When the initial uptake of MoCl5 after the inhibitor benzenethiol (100 Pa; a full layer wherever it stays) on uncovered W(110) vs. NH2/NH-terminated amorphous Si3N4 (4.3 and 4.3 per nm² respectively) (precursor at 10 Pa) is calculated with transition-state theory on rev-vdW-DF2//r2SCAN+rVV10 (no better than guessing on published processes) (remark: this method missed its lab check on sticking probabilities; first steps on ideal surfaces, not a film's selectivity; one patch of a glass that a learned potential made; the limits are for a further step that takes 1 s or no time; the slab has a lower form; this approach missed its lab check on selectivity; uptake on Si3N4 may be too high; uptake on W(110) is rough), the lower bound on log10 of the ratio of uptake rates, W(110) to Si3N4, at 250 °C is -1.3, the lower bound on log10 of the ratio of uptake rates, W(110) to Si3N4, at 400 °C is -4.7, the lower bound on log10 of the ratio of uptake rates, W(110) to Si3N4, at 550 °C is 3.6, the upper limit of log10 of the uptake rate on W(110) over that on Si3N4 at 250 °C is 0.0, the upper limit of log10 of the uptake rate on W(110) over that on Si3N4 at 400 °C is 0.5 and the upper limit of log10 of the uptake rate on W(110) over that on Si3N4 at 550 °C is 18.8.